Calculated properties

We ran DFT-HSE06 on ZnMg2N2(110) surface (space group I4/mmm, #139) (11.1 Å film) and found that its mean distance to the nearest neighbour is 1.955 Å, its distance between the film's outermost nuclei is 9.316 Å and its shortest distance between two atoms is 1.824 Å.
When InTi2N(11-20) surface (space group R-3m, #166) (4.6 Å film) is calculated with DFT-r2SCAN, the mean distance to the nearest neighbour is 2.226 Å, the distance between the film's outermost nuclei is 3.371 Å and the shortest distance between two atoms is 1.933 Å.
We ran DFT-HSE06 on CoAuK2O4(010) surface (space group Amm2, #38) (6.6 Å film) and found that its mean distance to the nearest neighbour is 2.036 Å, its distance between the film's outermost nuclei is 4.385 Å and its shortest distance between two atoms is 1.818 Å.
When SnMgNa2Se4(100) surface (space group I-4, #82) (17.2 Å film) is calculated with DFT-PBEsol, the mean distance to the nearest neighbour is 2.624 Å, the distance between the film's outermost nuclei is 16.56 Å and the shortest distance between two atoms is 2.462 Å.
We ran DFT-r2SCAN on InAuYb(10-10) surface (space group P-62m, #189) (6.7 Å film) and found that its mean distance to the nearest neighbour is 2.901 Å, its distance between the film's outermost nuclei is 5.144 Å and its shortest distance between two atoms is 2.837 Å.
We ran DFT-r2SCAN on AlZn2AgSc4(10-10) surface (space group R-3m, #166) (5.5 Å film) and found that its mean distance to the nearest neighbour is 2.820 Å, its distance between the film's outermost nuclei is 4.781 Å and its shortest distance between two atoms is 2.753 Å.
When ReB2-type WB2(10-10) surface (7.6 Å film) is calculated with DFT-r2SCAN, the mean distance to the nearest neighbour is 1.890 Å, the distance between the film's outermost nuclei is 5.531 Å and the shortest distance between two atoms is 1.667 Å.
When the (110) surface of In5AlAs3Sb3 (space group Amm2) (8.2 Å film) is calculated with DFT-PBEsol, the mean distance to the nearest neighbour is 2.766 Å, the distance between the film's outermost nuclei is 6.870 Å and the shortest distance between two atoms is 2.701 Å.
When Bi2Sr3(11-20) surface (space group P-3m1, #164) (11.2 Å film) is calculated with DFT-HSE06, the mean distance to the nearest neighbour is 3.336 Å, the distance between the film's outermost nuclei is 8.709 Å and the shortest distance between two atoms is 3.269 Å.
When TiCuGe(11-20) surface (space group P63mc, #186) (8.1 Å film) is calculated with DFT-r2SCAN, the mean distance to the nearest neighbour is 2.466 Å, the distance between the film's outermost nuclei is 6.370 Å and the shortest distance between two atoms is 2.332 Å.
We ran DFT-r2SCAN on B19 IrW(110) surface (space group Pmma, #51) (5.9 Å film) and found that its mean distance to the nearest neighbour is 2.558 Å, its distance between the film's outermost nuclei is 4.469 Å and its shortest distance between two atoms is 2.497 Å.
We ran DFT-r2SCAN on the (100) surface of Ba8La (space group I4/mmm) (19.0 Å film) and found that its mean distance to the nearest neighbour is 4.176 Å, its distance between the film's outermost nuclei is 17.35 Å and its shortest distance between two atoms is 4.113 Å.